DFT results

Within DD-r2SCAN, a defect pair of a Ca substitutional on Zr and a N substitutional on O in m-ZrO2 (in its lowest form at each charge) (remark: the supercell may bias an open shell's anisotropy; not checked against measurements) is found to have a lowest eigenvalue of the elastic dipole tensor in charge state +1, with the Fermi level at the VBM (positive for lattice expansion) of 10.0 eV, an elastic dipole tensor, middle principal component, q = +1, EF at VBM, positive if the defect expands the lattice of 12.5 eV and a largest eigenvalue of the defect force-dipole tensor at charge +1, with the Fermi level at the valence band edge (positive when the defect expands the lattice) of 17.9 eV.
Within RPBE, hexagonal SiC (space group P63mc, No. 186) (6H polytype, in tension along [0001], other stresses relaxed) is found to have a true stress at 1% tensile strain of 5.02 GPa, a true stress at 2.5% tensile strain of 12.1 GPa, a true stress at 5% tensile strain of 22.7 GPa, a true stress at 7.5% tensile strain of 31.4 GPa, a true stress at 10% tensile strain of 37.9 GPa and a true stress at 12.5% tensile strain of 42.0 GPa.
A free-standing (0001) nanofilm (thickness 1.03 nm) of trigonal Pd2Al3 (space group P-3m1, No. 164) (10 atomic layers, both faces Al-terminated and cut 1.02 Å above the next Pd layer) was studied in r2SCAN, where its density of states at the Fermi level equals 0.182 states/(eV atom).
A defect pair of a N substitutional on O and a Sc substitutional on Hf in HfZrO4 (space group Pc, No. 7) (polar orthorhombic phase, Hf and Zr in alternate (001) planes, charge +1, at a 3-fold site of O, C1 symmetry, local vibrational mode: the only one, mainly a stretch of O-N) was studied in r2SCAN, where its proportion of the vibrational mode's kinetic energy localised on the nitrogen of the defect equals 0.53 and its fractional contribution to the kinetic energy of the mode from one oxygen atom located 1.40 Å from the defect nitrogen equals 0.46.
hexagonal BN (space group P63mc, No. 186) (wurtzite structure, in tension along [10-10], other stresses relaxed) was studied in r2SCAN (remark: this method missed its lab check), where its ideal tensile strength σ_ideal at the first Cauchy stress maximum equals 66.2 GPa and its ideal strength normalized by Young's modulus equals 0.070.
Within transition-state theory on HSE06-D3(BJ)//r2SCAN+rVV10, the ligand transfer O* + BF3 → O-BF2* + F*, which hands F to a top Al atom (originally bonded to 3 O) on bare α-Al2O3(0001) (1.37 nm² cell) (remark: not checked against measurements) is found to have a log10 of the unimolecular rate constant in s⁻¹ at 150 °C, adsorbed state to transition state of 11.9 and a log10 of the unimolecular rate constant in s⁻¹ at 250 °C, adsorbed state to transition state of 12.1.
a Si dangling bond (backed by two O and one Ge) near the interface of SiO2 on Ge(001) (1.1 Å into the amorphous SiO2 from interface 2, total charge 0, reaction: Si• + NH3 → Si-NH2 + H) was studied in HSE06 (remark: one path at one site in one model; the bonds that change differ from those named; the released atom ends up bonded, not free; an end point may not be fully relaxed; more than one step, with one saddle converged; the path dips below its end; the products have a lower arrangement; not checked against measurements), where its barrier height for the reverse reaction equals 0.32 eV.
An ordered monolayer of the phosphonic acid C18H39O3P (R-PO(OH)2 → RPO3H* + ½ H2, R = octadecyl) on clean ZrN(100) surface (3.82 molecules per nm², 2 per cell) was studied in optB88-vdW on rev-vdW-DF2 geometries (remark: not checked against measurements; noisy by about 0.05 eV), where its bare-surface work function Φ0 equals 2.70 eV.
a Si vacancy near the interface of SiO2 on Si(111) (0.7 Å into the Si from interface 2, at a site bonded to 1 O + 3 Si) was studied in HSE06 (remark: one site in one model; one charge is only metastable; this method missed its lab check), where its -1/-2 CTL with respect to the VBM of Si equals 1.35 eV, its EC − Et (-1/-2, Si) equals -0.22 eV, its (-1/-2) charge transition level above the VBM of amorphous SiO2 equals 4.99 eV and its conduction band minimum of amorphous SiO2 minus the (-1/-2) charge transition level equals 2.48 eV.
An added Si atom (bonded to 4 O at 1.61 to 1.66 Å; 1.9 Å into the amorphous HfO2 from the SiO2/HfO2 interface nearest the channel's lower face) at Si on Hf's site (charge 0; 1.9 Å into the amorphous HfO2 from the SiO2/HfO2 interface nearest the channel's lower face) in a stack of (001) silicon with HfO2 over an interlayer of SiO2 was studied in HSE06 (remark: one small model of the interface; includes a wider rearrangement of the stack), where its ground-state intrinsic atomic orbital (IAO) charge on the silicon atom equals 1.74 e.
Within r2SCAN-D4//ωB97X-D3(BJ), an intermediate species in the vapor-phase ligand exchange of ReF6 with AlH(CH3)2 producing ReHF5 and Al(CH3)2F (doublet, with both the old and the new bonds) (remark: not checked against measurements; strong spin-orbit coupling is left out) is found to have a H_rel (298 K, separated reactants as zero) of -135.5 kJ mol⁻¹.
Within r2SCAN on HSE06 geometries, Ga on Mg's site next to Ga on Mg's site in MgO (space group Fm-3m) (charge -1, spin 1/2, about C2h symmetry, nucleus: O with 5 Mg at 2.01 to 2.15 Å and 1 Ga at 2.23 Å, 2.23 Å from the atom with the most spin, mean of 4 alike) (remark: this charge is never the stable one) is found to have a CQ(¹⁷O) of -0.49 MHz and a net unpaired spin inside the atomic Voronoi polyhedron of 0.047 electrons.
Within r2SCAN, an O atom (bonded to 1 In and 3 Zn; 3.37 Å from the defect) at an O vacancy with one H 4.1 Å away (charge -1; as H on metal; the missing O was bonded to 2 In and 2 Zn; the metals nearest to the vacant site are Zn at 1.6 Å, In at 1.8 Å, In at 2.5 Å, In at 3.1 Å and Zn at 3.3 Å) in amorphous In-Zn oxide (In:Zn = 1:1) (remark: not checked against measurements; a learned potential made the glass; metals trap two of the electrons, and in HSE06 such forms are almost never as stable as charge +1; without the cell's charged background, about 0.2 eV higher per unit of positive charge; with the core hole its sign may differ) is found to have a ΔEB(O 1s, initial state) with respect to the pristine-film O average of 0.39 eV and an O 1s binding energy shift in the initial-state approximation, relative to the same atom without the defect of 0.12 eV.
S at the Σ5 symmetric tilt GB in bcc W with boundary plane (210) and tilt axis [001] (substituting for W, 1.11 solute atoms per nm²) was studied in PBEsol + SOC + Landauer transport (remark: the same calculation in r2SCAN missed its lab check on pure metals' clean boundaries; may not be converged), where its change in specific resistance relative to the clean grain boundary equals 0.020 fΩ m², its ASR (area-specific resistance) equals 1.61 fΩ m², its mean probability of electron backscattering at the interface equals 56.0 % and its areal Landauer conductance equals 0.3486 ×10¹⁵ S/m².
perovskite BaTiO3 with 2 substitutional Er_Ti and 1 V_O in 8 formula units (lowest arrangement found, stress-free, space group P1) was studied in r2SCAN+rVV10 (remark: not checked against measurements; 4f levels left out), where its O character of the VBM equals 0.99, its proportion of the conduction band edge derived from titanium states equals 0.73, its proportion of the conduction band edge derived from oxygen states equals 0.20 and its proportion of the conduction band edge derived from barium states equals 0.05.
Within r2SCAN+rVV10, the reaction O-H* + MgCp2 → O-Mg(C5H5)* + CpH (first ligand exchange) on monoclinic HfO2(-111) hydroxylated to 2.3 terminal OH/nm² and 2.3 bridging OH/nm² (1.31 nm² cell) (remark: other bonds change too) is found to have a transition-state shift in the cell's outward dipole with respect to the surface before the reaction step of 0.24 e Å, a Hirshfeld partial charge of the reacting H at the TS of 0.09 e and a Hirshfeld partial charge of the reacting Mg at the TS of 0.48 e.
Within HSE06, Ge on Zn's site in MgZnSe2 (space group P-4m2) (an ordered alloy) is found to have a q_max (stable charge states) of 2 e and a lowest stable charge state of 0.00 e.
Within transition-state theory on r2SCAN+rVV10, the reaction Zr-O + H2 → Zr-H + H-O of one molecule with one Zr-O bond in non-crystalline Zr2Al2O7 (at one 2.16 Å bond picked as typical, with the attacked Zr bonded to 6 O, and the leaving O to 1 Al and 2 Zr at angles of 117° and 125° to the bond) (remark: not checked against measurements; a learned potential made the glass; other bonds change too; may be several orders of magnitude too high; the search is unsure in glasses with a metal; the attacked bond doesn't fully break; no tunnelling or back reaction) is found to have a log10 of the reaction rate constant k in s⁻¹ at 25 °C, starting from the molecular precursor state beside the bond of -14.1 and a log10 of the reaction rate per bond in s⁻¹ at 25 °C, in equilibrium with the gas at 1 bar of -36.8.
Cr on Si's site at the perfect screw dislocation in Si (space group Fd-3m) (Burgers vector 1/2⟨110⟩, line along ⟨110⟩, core structure: glide set, reconstructed with a double period, one defect per 15.4 Å of line) was studied in HSE06 on r2SCAN geometries (remark: not checked against measurements), where its equilibrium charge state q at the dislocation core for EF = E_VBM + Eg/2 equals -1 e, its lowest-formation-energy charge state in the bulk crystal, EF at midgap equals 0.00 e, its charge transition level ε(0/-1) at the dislocation core, relative to the bulk VBM equals 0.33 eV and its charge transition level ε(0/-1) in the bulk, relative to the VBM equals 0.88 eV.
the gas-phase complex formed between ReCl5 and (CH3)3CNH2 before protolysis releases HCl and leaves Re((CH3)3CNH)Cl4 (triplet) was studied in ωB97M-V//ωB97X-D3(BJ) (ωB97X-V for some structures) (remark: not checked against measurements; strong spin-orbit coupling is left out), where its H_rel (298 K, separated reactants as zero) equals -131.1 kJ mol⁻¹.
A defect pair of a P substitutional on N and a N-site vacancy in α-GaN (net spin 1 μB at charge +2 and 0 μB at charge +1) was studied in DD-r2SCAN (remark: one charge is never the lowest (negative U); such values missed their lab check), where its vertical emission energy for radiative electron capture at charge state +2 equals 2.14 eV and its vertical photoionisation energy for hole release from charge state +2 equals 1.55 eV.
Within r2SCAN molecular dynamics, the Si recoil in Si2N2O (sinoite structure, axes c < b < a, bonded to 3 N and 1 O, 200-atom cell at 0 K, kicked along [-1 0.3 -0.33], 23° from pointing at a bonded neighbour, on a line that passes 0.6 Å from the O atom 1.5 Å ahead, one trajectory after a recoil of 32.6 eV) is found to have a distance between the recoiling atom and its original site 3.76 fs into the recoil of 0.53 Å, a distance between the recoiling atom and its original site 5.33 fs into the recoil of 0.70 Å, a distance between the recoiling atom and its original site 8.01 fs into the recoil of 0.91 Å, a distance between the recoiling atom and its original site 11.59 fs into the recoil of 1.13 Å, a distance between the recoiling atom and its original site 16.57 fs into the recoil of 1.38 Å and a distance between the recoiling atom and its original site 24.46 fs into the recoil of 1.72 Å.
Within PBE0-D3(BJ)//ωB97X-D3(BJ), the gas-phase reaction RhH(PF3)4 + HCl → RhCl(PF3)4 + H2 (remark: the same calculation in ωB97M-V missed its lab check on transition metals' reaction enthalpies) is found to have a reaction enthalpy ΔHr (298 K) of 14.5 kJ mol⁻¹.
the reaction Rh(EtCp)(chd)* → Rh(cyclo[CH2CHCHCHCHCH])(EtCp)* + H* on Rh(111) precovered with 1.3 (EtCp) per nm² (1.57 nm² cell, chd: 1,3-cyclohexadiene) was studied in harmonic transition-state theory on rev-vdW-DF2 (remark: this method missed its lab check on clean surfaces' barriers; may be too fast, as any rise to the separated fragments isn't counted), where its log10 k_fwd (s⁻¹) at 200 °C equals 6.1, its log10 k_fwd (s⁻¹) at 300 °C equals 7.3 and its log10 k_fwd (s⁻¹) at 400 °C equals 8.1.
Within HSE06 ΔSCF on r2SCAN+rVV10 geometries, a C atom (bonded to H and 2 C; one of 4 alike) of intact adsorbed HfCp(NMe2)3 on ZnO(0001) (wurtzite, hydroxylated, 5.6 bridging OH/nm²) (coverage 0.92 per nm²) (remark: not checked against measurements; the slab has an unscreened polarization field; partly dissociated, with a bond stretched by over 18%; a bond of the surface opens) is found to have a C 1s CLS (zero at C attached to H, 2 C and Hf in gas-phase Hf(C5H5)(NMe2)3) of -3.81 eV.
Within rev-vdW-DF2, a single V adatom on θ-TaN(0001), with a full layer of NH in the places of the next N (remark: the same calculation in r2SCAN+rVV10 missed its lab check on barriers; an idealized termination) is found to have an adatom migration barrier for hopping in the most favorable direction of 1.731 eV.
the reaction Ni(CH3N(CH2)CH2CH(CH3)O)(dmap)* → Ni(dmap)* + CH3N(CH2)CH2CH(CH3)O* on Ni(111) (dmap: 1-dimethylamino-2-propoxide) was studied in harmonic transition-state theory on RPBE//rev-vdW-DF2 (remark: the barrier may be too low, as DFT didn't follow the whole path), where its log10 k_fwd (s⁻¹) at 200 °C equals 6.0, its log10 k_fwd (s⁻¹) at 300 °C equals 7.2, its log10 k_fwd (s⁻¹) at 400 °C equals 8.1 and its log10 of the site-normalized backward rate constant in s⁻¹ at unit coverages, 300 °C equals 2.9.
Within HSE06 (relaxed in HSE06), substitutional F on the O site in amorphous In-Zn-O (In:Zn = 1:3) (at an O site originally bonded to Zn at 1.99 Å, Zn at 2.02 Å, In at 2.13 Å, In at 2.30 Å, Fermi level at the conduction band minimum, against ½F2 and ½O2) (remark: a learned potential made the glass; not checked against measurements; one site in one model; includes a lasting rearrangement of the glass) is found to have a formation energy in charge state +1 of -1.35 eV.
Within RPBE ΔSCF on r2SCAN+rVV10 geometries, a surface Mo atom (bonded to 10 Mo, and to F of the adsorbate; 0.1 Å above the adsorbate-free surface's top heavy atom) beside intact adsorbed CH3F on pristine Mo(110) (coverage 0.89 per nm²) (remark: its lab check passed, but had no case like this) is found to have a Mo 3d5/2 binding energy (referenced to the Fermi level, calibrated to one measured line) of 227.80 eV and a Mo 3d5/2 core-level shift with respect to the substrate line of -0.10 eV.
Within r2SCAN+rVV10, a short-circuited IrAl(001)/Zn0.67Mg0.33O(0001)/IrAl(001) capacitor with a wurtzite film and Ir-terminated electrodes (8 cation planes thick, ordered alloy with zigzag chains of the rarer cation, CsCl-type IrAl strained to fit the film, abrupt single-domain model, planes counted from the interface that the polarization points away from) (remark: not checked against measurements; the electrode is strained by up to 6.2%) is found to have an out-of-plane polar off-centering of cations relative to anions in cation plane 7 of 0.62 Å and an out-of-plane polar off-centering of cations relative to anions in cation plane 8 of 0.70 Å.
antipolar orthorhombic (Pbca) Hf0.5Zr0.5O2 with Y on 3.12% of the cation sites and H on 1.56% of the anion sites (stress-free, one quasi-random Zr16Hf15YO63H cell) was studied in r2SCAN+rVV10 (remark: not checked against measurements), where its min(apc, bpc, cpc) equals 5.020 Å, its middle pseudocubic lattice parameter equals 5.076 Å and its largest pseudocubic lattice parameter equals 5.244 Å.
Within r2SCAN, (010) cleavage of orthorhombic ZrSi2 (space group Cmcm, No. 63) (C49 structure, axes c < a < b, cut between atomic planes 1.53 Å apart, with Si outermost on both sides) is found to have a cohesive stress at a rigid separation of 1.4 Å of 14.6 GPa, a cohesive stress at a rigid separation of 1.9 Å of 5.66 GPa, a cohesive stress at a rigid separation of 2.6 Å of 1.81 GPa and a cohesive stress at a rigid separation of 3.6 Å of 0.45 GPa.